We ran TASK on a near-interfacial H_i defect in the a-Al2O3/single-layer WSe2 heterostructure (depth of 3.3 Å in amorphous Al2O3 from interface 2, 1 O neighbor(s) in charge state +1, 2 Al neighbor(s) in charge state -1) (remark: one site in one model; includes a wider rearrangement of the stack; the same calculation in HSE06 missed its lab check) and found that its transition level above valence band of monolayer WSe2 (+1/-1) is 1.00 eV.

We ran r2SCAN+rVV10 on a near-interfacial O_i defect in the a-HfO2/single-layer WSe2 heterostructure (0.2 Å into the monolayer WSe2 from interface 1, bonded to 1 Hf + 1 Se at charge 0, bonded to 3 Hf at charge -2) (remark: one site in one model; one charge is only metastable; the defect moves or rebonds away from this site; its depth differs with its charge; the same calculation in HSE06 missed its lab check) and found that its transition level above valence band of monolayer WSe2 (0/-2) is -0.41 eV and its transition level above valence band of monolayer WSe2 (-1/-2) is -1.64 eV.